Simulation summary

gaseous S3 (name: trisulfur) was studied in binary-encounter-Bethe (BEB) theory on G0W0 levels//ωB97X-D3(BJ) (remark: not checked against measurements), where its incident electron energy at maximum ionization cross section equals 60 eV.

orthorhombic antipolar Hf₀.₅Zr₀.₅O₂ (space group No. 61, Pbca) containing tin on 6.25% of its cation sites (Hf₁₅Zr₁₅Sn₂O₆₄ SQS supercell, one configuration, matched to the polar phase's (111) plane at 0% biaxial strain, own lowest-energy orientation) was studied in DFT-r2SCAN (remark: not checked against measurements), where its ΔE relative to the polar Pca2_1 film equals -9.3 meV per formula unit.

Within optB86b-vdW on r2SCAN geometries, Re hopping between interstitial positions in MoSi₂ (moly disilicide) [I4/mmm, tetragonal] (remark: not checked against measurements) is found to have a migration energy in the (001) plane of 1.29 eV, a barrier to long-range 3D migration of 2.01 eV, an energy of the true interstitial relative to the lowest-energy configuration, in which it occupies a host site of 0.08 eV and an interstitial migration energy Em along a path that never takes a substitutional site of 1.21 eV.

Within rev-vdW-DF2//r2SCAN+rVV10, the reaction HF(g) → HF(surface, split or whole) on HF/fluorinated α-Al₂O₃(0001), θ(HF) = 2.9 nm⁻², bridging F before adsorption 15.3 nm⁻² (surface unit cell of 1.37 nm²) (remark: not checked against measurements; a rebuilt layer, which a real surface needn't reach) is found to have a mean ΔE_rxn from zero up to this coverage of -0.66 eV and a mean energy of reaction for raising the coverage from 1.5 per nm² to this value of -0.81 eV.